Computed values

compound & case & theory & remark & E_4 + E_2 − E$_N$ (adsorbed clusters, N the total number of atoms) [eV] \\
\hline
6-atom W cluster on α-cristobalite SiO$_2$(101) at 4.9 F nm⁻² & most stable structure located, not reacted with the substrate & HSE06+D3(BJ)//r²SCAN+rVV10 & the same calculation in r2SCAN+rVV10 missed its lab check; a much lower form may have been missed; rests on an intact structure that is metastable against reacting with the surface & 8.22 \\